| compound | symmetry | functional | remark | enthalpy of formation [eV atom⁻¹] |
|---|---|---|---|---|
| Sn₃InC₃N | Pm | DFT-PBEsol | - | 0.6 |
| Ti₄BN₃ | Pm3̄m | optB88-vdW | doubtful: it includes the strain energy of another functional's geometry | -1.8 |
| Ni-Cu-Zn-Al compound NiCuZnAl | P4mm | DFT (r2SCAN) | - | -0.3 |
| calcium silver copper phosphide Ca₂AgCuP₂ | P6̄m2 | PBEsol+D3 | - | -0.8 |
| tantalum tungsten molybdenum silicide TaW₂MoSi₈ | Cmmm | MS0 | - | -0.2 |
| Ba2AgAu4As3 | P-4m2 | hybrid DFT (HSE06) | - | -0.6 |
| Ru₂LaSi₂N | I4/mmm | vdW-DF3-opt1 | - | -1.0 |
| Hf₂GeN₄ | P3̄m1 | TPSS | - | -0.8 |
| Hf-Nb-Zn-In compound Hf₄Nb₄ZnIn | Cmmm | DFT-PBEsol | - | -0.1 |
| Sn2HfGeN4 | Cm | WC | doubtful: it includes the strain energy of another functional's geometry | -0.4 |
| In4As3Sb | Amm2 | DFT (LDA) | doubtful: it includes the strain energy of another functional's geometry | -0.1 |
| Y-Zn-Sn compound Y₂Zn₆Sn | P3̄m1 | DFT (r2SCAN) | - | -0.4 |
| V-Ru-Ir compound V₃Ru₂Ir | C2/m | DFT (r2SCAN) | - | -0.3 |
| Cd₆TeS₄Se | Cm | SevenNet-0 (machine-learned potential) | - | -0.6 |
| tantalum gallium carbide Ta₂GaC | R3̄m | hybrid DFT (HSE06) | - | -0.5 |
| tantalum niobium tungsten phosphide TaNb₂WP₄ | Pmm2 | DFT-PBEsol | - | -0.9 |
| ordered ZnS₀.₇₅Se₀.₂₅ | Pmm2 | DFT-PBEsol | - | -0.8 |
| Y-Ta-Rh compound YTa₂Rh₃ | P4/mmm | hybrid DFT (HSE06) | - | -0.7 |
| AcLi₂BSe₃S | Cm | PBEsol+SOC | doubtful: it includes the strain energy of another functional's geometry | -1.2 |
| Rb₂PBr₅ | I4mm | hybrid DFT (HSE06) | - | -1.2 |
| PbSrCl₂I₂ | P1̄ | DFT (LDA) | doubtful: it includes the strain energy of another functional's geometry | -1.7 |
| barium gallium germanide BaGa₄Ge₃ | P4/mmm | PET-OMat-S (machine-learned potential) | - | -0.2 |
| MgSr₂TeO₆ | C2/m | rSCAN | doubtful: it includes the strain energy of another functional's geometry | -2.6 |
| Pt-Au-Cu compound Pt₂AuCu | P4/mmm | hybrid DFT (HSE06) | doubtful: it includes the strain energy of another functional's geometry | -0.1 |